Simulation summary

HSE run on TaHfCS [P-6m2] finished: calculated bandgap = 0.00 eV
LDA run on Al₅P₃NSb [R3m] finished: calculated bandgap = 0.00 eV
GGA-PBEsol run on alpha-VIr [Cmmm] finished: calculated bandgap = 0.00 eV
HSE run on IrLaAs₂ [R-3m] finished: calculated bandgap = 0.00 eV